Calculations on monoclinic Tl<sub>3</sub>InP<sub>2</sub>Sb<sub>2</sub> in C2 with HSE06 yield a volume of 31.4 Å³ per atom.